DFT results

Si-terminated bare CoSi₂(111) surface (outermost trilayer Si-Co-Si), surface Si atom (bonded to 3 Co and Si, and to O of the adsorbate; 0.1 Å above the adsorbate-free surface's top heavy atom) beside intact adsorbed Co(CO)3(NO), surface coverage 0.91 nm⁻²
functional: r2SCAN+rVV10
remark: at best metastable, as a reacted form is lower
shortest Si–Co bond: 2.25 angstrom
largest bond length d(Si–Co): 2.34 angstrom
internuclear distance of the silicon-silicon bond: 2.56 angstrom
d(Si–O_ads): 1.76 angstrom